Simulation summary

formula, space group, system, functional, remark, result
Ba2PdS, Fd-3m, -, HSE12s, doubtful: it includes the strain energy of another functional's geometry, energy per atom referenced to the R-3m atomic arrangement 1.436 meV/atom
Si3Ge6C, R3m, -2% uniaxial strain along [0001], DFT-r2SCAN, -, "DOS within ~0.2 eV of EF 0.054 states/eV per atom; strain energy Es 5.001 meV/atom; σ (uniaxial, tension positive) -3.967 GPa"